Calculations on Na2VO(SO4)2 (space group Cc, #9) with r2SCAN+U+rVV10 yield a rigidity modulus of 16 GPa and a modulus of elasticity in tension of 40 GPa.

With r2SCAN meta-GGA, we obtain for Eu3Cu2Se4 (space group C2/m, #12) a largest atomic magnetic moment of 6.89 Bohr magnetons, a μ_0M_s of 1.15 T, an absolute spin polarisation at the Fermi level of 100 % and a magnetic energy difference ΔE = E_other − EFM (lowest-energy other order) of 6 meV per magnetic atom.

Calculations on the (211) surface of Mn6MoReN8 (space group F-43m) with r2SCAN meta-GGA yield a surface energy γ of 1.6 J/m².

With r2SCAN+U+rVV10, we obtain for Mn2WO7 (space group Cc) a largest atomic magnetic moment of 2.47 Bohr magnetons, a μ_0M_s of 0.00 T and a magnetic energy difference ΔE = E_other − EFM (lowest-energy other order) of -3 meV per magnetic atom.

Calculations on a (10-10) slab of Al(H2PO4)3 (space group R3c, #161) with r2SCAN+rVV10 (remark: perhaps lowered by a distortion) yield a surface energy γ of 0.3 J/m².

With RPBE against the same mixture relaxed again, we obtain for NbPt3Si (space group P4/nmm, #129) (compare: mixture) a ΔE_RPBE vs. competing-phase mixture of 21 meV per atom.

With r2SCAN meta-GGA, we obtain for Ru3Pt3Ga (space group P4mm) a volume of 14 Å3/atom.

With r2SCAN meta-GGA, we obtain for Ba2Sb2Te5 (space group P21/c, #14) a ρ of 5.55 g/cm³, a decomposition energy ΔEd (compound minus competing phases) of 9 meV per atom and a cohesive energy per atom of 3.28 eV atom⁻¹.

Calculations on Mn2CrSbS6 (space group C2/c, #15) with r2SCAN+rVV10 yield a volume of 21 Å3/atom.

With r2SCAN+rVV10, we obtain for Zr2PON (space group Pbca, #61) a net magnetization of 0.0 μ_B/atom.

Calculations on LiPd7 (space group Fm-3m, #225) (double counting: fixed, bands: r2scan, kelvin: 600) with r2SCAN+DMFT at 600 K with a fixed double counting, paramagnetic yield an energy gap from paramagnetic DMFT of 0.0 eV, a DFT+DMFT mass enhancement factor of 1.20, a DMFT Sommerfeld coefficient per mole of formula units of 32.5 mJ/(mol K²), a largest dynamically screened local magnetic moment along a single axis in the paramagnetic phase (DMFT) of 0.10 Bohr magnetons and a maximum DMFT instantaneous local moment √⟨m_z²⟩ of 0.66 Bohr magnetons.

Calculations on TiV2O6 (space group Fdd2, #43) with r2SCAN+U (remark: not an altermagnet) yield a current spin polarization P (maximized over direction) of 0.00 %, a maximal altermagnetic spin-splitting energy of 0.00 eV and a mean altermagnetic spin-splitting energy ⟨ΔE⟩ of 0.000 eV.

With r2SCAN meta-GGA, we obtain for MnFeAs2 (space group Pmn21, #31) a net magnetization of 0.3 μ_B/atom.

With r2SCAN meta-GGA, we obtain for Co4Ni7Zn (space group P4/mmm, #123) a largest atomic magnetic moment of 2.02 Bohr magnetons, a μ_0M_s of 1.07 T, an absolute spin polarisation at the Fermi level of 61 % and a magnetic energy difference ΔE = E_other − EFM (lowest-energy other order) of 12 meV per magnetic atom.

With derived from the RPA on a second structure type (on r2SCAN's orbitals), we obtain for NaSrSb (space group F-43m, #216) (type: ZrBeSi) an abs(ΔE_RPA) vs. the ZrBeSi-type phase of 14 meV per atom.

With r2SCAN meta-GGA, we obtain for a (01-11) slab of barium iodate (space group P-3, #147) a surface energy γ of 0.2 J/m².

With r2SCAN+rVV10, we obtain for BiSbS (space group P-3m1) a ρ of 7.02 g/cm³, a decomposition energy ΔEd (compound minus competing phases) of 32 meV per atom, a cohesive energy per atom of 3.03 eV atom⁻¹ and a DOS at EF of 0.11 per eV per atom.

Calculations on antiperovskite Ca3SnO (space group Pm-3m) with G₀W₀@HSE06 with spin-orbit coupling yield a signed inversion gap at the G0W0 level (negative when bands are inverted) of 0.57 eV and an energy margin of the class assignment at the G0W0 level of 0.57 eV.

Calculations on B3N3I2 (space group C2, #5) with derived from diffusion Monte Carlo on cohesion (with LDA's fixed nodes) and from the RPA on formation and cohesion (on r2SCAN's orbitals) yield a RPA underestimation of the cohesive energy of 0.31 eV atom⁻¹.

Calculations on MnSn3 (space group P-1, #2) with r2SCAN meta-GGA yield a volume of 24 Å3/atom.

Calculations on TbInSb2 (space group P21/m, #11) with r2SCAN+rVV10 yield a ρ of 7.97 g/cm³, a decomposition energy ΔEd (compound minus competing phases) of 85 meV per atom and a DOS at EF of 0.20 per eV per atom.

Calculations on Pa2CoAl3 (space group P63/mmc) with r2SCAN meta-GGA yield a ρ of 9.13 g/cm³, a decomposition energy ΔEd (compound minus competing phases) of 69 meV per atom, a cohesive energy per atom of 5.04 eV atom⁻¹ and a DOS at EF of 0.65 per eV per atom.

With r2SCAN meta-GGA, we obtain for a (0001) slab of Li2In3Bi3 (space group R3m, #160) a surface energy γ of 0.3 J/m².

With r2SCAN meta-GGA, we obtain for Be6C2O3 (space group R-3c, #167) a volume of 14 Å3/atom.